Computed values

* Mg2SbSc (space group #123): PBEsol ρ_0λ within the basal plane 10.63 10⁻¹⁶ Ω m², product of resistivity and electron mean free path along the c direction 11.79 10⁻¹⁶ Ω m²
* AuV (space group #123), same cell size and shape as VPt: r2SCAN ρ_0λ within the basal plane 5.209 10⁻¹⁶ Ω m², product of resistivity and electron mean free path along the c direction 9.345 10⁻¹⁶ Ω m²
* IrRh (space group P-6m2): mBEEF ρ_0λ within the basal plane 4.763 10⁻¹⁶ Ω m², product of resistivity and electron mean free path along the c direction 3.045 10⁻¹⁶ Ω m²
* AgPSr (space group #187), same cell size and shape as SrPdP: r2SCAN ρ_0λ within the basal plane 32.39 10⁻¹⁶ Ω m², product of resistivity and electron mean free path along the c direction 49.59 10⁻¹⁶ Ω m²
* Sc2Se (space group #164): PBEsol ρ_0λ within the basal plane 20.66 10⁻¹⁶ Ω m², product of resistivity and electron mean free path along the c direction 20.34 10⁻¹⁶ Ω m²
* CoNiSi2 (space group #99): PBEsol ρ_0λ within the basal plane 13.39 10⁻¹⁶ Ω m², product of resistivity and electron mean free path along the c direction 11.64 10⁻¹⁶ Ω m²
* Na (space group #229), -2.25% (111) biaxial strain, out-of-plane dimension fixed: r²SCAN+D3(BJ)-ATM ρ_0λ within the basal plane 13.54 10⁻¹⁶ Ω m², product of resistivity and electron mean free path along the c direction 13.57 10⁻¹⁶ Ω m², strain-induced change in total energy 2.230 meV/atom, average in-plane stress (tensile positive) -0.476 GPa
* V2C (space group R-3m), on the lattice of Mo2C: r2SCAN ρ_0λ within the basal plane 17.26 10⁻¹⁶ Ω m², product of resistivity and electron mean free path along the c direction 11.99 10⁻¹⁶ Ω m²
* Zr2PtPdSi2 (space group P-6m2): r2SCAN (remark: doubtful: it relaxed to a cell whose proportions differ from the given one's by over 8%) ρ_0λ within the basal plane 17.39 10⁻¹⁶ Ω m², product of resistivity and electron mean free path along the c direction 9.062 10⁻¹⁶ Ω m², Poisson's ratio (Voigt–Reuss–Hill average) 0.325, speed of sound (longitudinal, polycrystalline) 5.269 km s⁻¹, S-wave velocity of the polycrystalline material 2.686 km s⁻¹, θ_D from elastic constants 345.7 K
* MgZr2C (space group R3m): r2SCAN ρ_0λ within the basal plane 14.54 10⁻¹⁶ Ω m², product of resistivity and electron mean free path along the c direction 25.52 10⁻¹⁶ Ω m²
* V3Zn (space group #123): r2SCAN ρ_0λ within the basal plane 7.683 10⁻¹⁶ Ω m², product of resistivity and electron mean free path along the c direction 13.23 10⁻¹⁶ Ω m²
* InSbTi (space group #129): PBEsol ρ_0λ within the basal plane 10.54 10⁻¹⁶ Ω m², product of resistivity and electron mean free path along the c direction 12.61 10⁻¹⁶ Ω m², Poisson's ratio (Voigt–Reuss–Hill average) 0.307, speed of sound (longitudinal, polycrystalline) 4.364 km s⁻¹, S-wave velocity of the polycrystalline material 2.303 km s⁻¹, θ_D from elastic constants 277.3 K